YScSbAsO8 in I-4m2 by LDA (remark: doubtful: it includes the strain energy of another functional's geometry) -> formation energy referenced to the I-4m2 phases of YScAs2O8 and YScSb2O8 -8.070 meV per atom